{"formula": "freestanding HfO2 membrane with (100) faces and 5 cation layers, derived from the polar oIII polymorph (Pca2_1)", "case": "polar axis along c, clean surfaces", "xc": "r²SCAN+rVV10", "remark": "not checked against measurements; the k-mesh can miss a band edge", "χ (bulk CBM, two-surface average) [eV]": 3.03}
{"formula": "unsupported (201) nanosheet comprising 8 cationic layers of antipolar Pbca-Hf0.5Zr0.5O2", "case": "indices defined for lattice constants 10.0, 5.2, 5.1 Å, hafnium and zirconium occupying alternate planes, nothing adsorbed", "xc": "one-shot HSE06 on r²SCAN+rVV10 orbitals and geometries", "remark": "not checked against measurements; the k-mesh can miss a band edge", "χ (bulk CBM, two-surface average) [eV]": 1.54}
{"formula": "a free-standing (112) film of 6 cation layers cut from anatase (I41/amd) TiO2", "case": "at +2% biaxial strain, bare", "xc": "HSE06 on r²SCAN+rVV10 geometries", "remark": "not checked against measurements; the k-mesh can miss a band edge", "χ (bulk CBM, two-surface average) [eV]": 5.24}
{"formula": "free-standing (112) slab of tetragonal (P42/nmc) ZrO2 with 8 cation layers", "case": "Miller indices referred to a 3.6 × 3.6 × 5.2 Å cell, under +1.5% biaxial strain, clean surfaces", "xc": "HSE06 on r²SCAN+rVV10 geometries", "remark": "not checked against measurements; it may have no barrier to the lower form; only metastable; the k-mesh can miss a band edge", "χ (bulk CBM, two-surface average) [eV]": 2.15}
{"formula": "a free-standing (0001) film of 10 cation layers cut from layered hexagonal (P63/mmc) GaN", "case": "indexed on a 3.3 × 3.3 × 4.7 Å cell, bare", "xc": "one-shot HSE06 on r²SCAN+rVV10 orbitals and geometries", "remark": "not checked against measurements; the k-mesh can miss a band edge", "χ (bulk CBM, two-surface average) [eV]": 2.84}